Calculated properties

When AgTeO3 (space group P21/c) is calculated with r²SCAN, the ΔE$_f$ is -0.80 eV per atom.
When Li$_2$BiNbO$_6$ (space group R3, rhombohedral) is calculated with HSE06, the calculated min. direct gap is 3.07 eV.
When Y$_6$Co$_2$Zn (space group Immm, orthorhombic) is calculated with r²SCAN, the calculated band gap is 0.00 eV.
We ran r²SCAN+rVV10 on Bi$_3$Mn$_2$SbSeS$_7$ (space group Cm, monoclinic) and found that its D$_{calc}$ is 5.83 g/cm³, its formation energy ΔE$_{cp}$ relative to the most competing phases is 9 meV per atom and its cohesive energy per atom is 3.58 eV per atom.
We ran r²SCAN+U on MnAl$_4$Cr$_3$O$_{12}$ (space group P-1, triclinic) and found that its D$_{calc}$ is 4.62 g/cm³ and its formation energy ΔE$_{cp}$ relative to the most competing phases is 33 meV per atom.
When the (211) facet of L10 PdCd is calculated with r²SCAN, the work function Φ is 4.19 eV.
We ran r²SCAN on Fe$_4$Co$_5$Ge$_2$ (space group P-4m2, tetragonal) and found that its highest magnetic moment on any atom is 3.05 μB, its μ$_{0M}$ is 1.66 T, its absolute DOS spin polarization at E$_F$ is 52 % and its magnetic energy difference ΔE = E$_{other}$ − E$_{FM}$ (lowest-energy other order) is 26 meV per magnetic atom.
We ran r²SCAN on the (221) surface of Cr3B2 (space group P4/mbm) and found that its work function Φ is 4.48 eV.